First-principles data

ordered PbSe₀.₅Te₀.₅ (P6̄m2) | DFT-r2SCAN (remark: without LO-TO splitting) | highest-frequency Γ mode without LO–TO splitting 139 cm⁻¹
W₆MoTa (P4/mmm) | DFT-PBEsol (remark: without LO-TO splitting) | highest-frequency Γ mode without LO–TO splitting 237 cm⁻¹
Pb₂Hg₃Cs₂S₈ (P1̄) | MACE-MPA-0 (machine-learned potential) (remark: without LO-TO splitting) | highest-frequency Γ mode without LO–TO splitting 313 cm⁻¹
Ti₂ZrYP₂ (I4mm), in the ScZrTi₂P₂ lattice | PET-OMat-S (machine-learned potential) (remark: without LO-TO splitting) | highest-frequency Γ mode without LO–TO splitting 363 cm⁻¹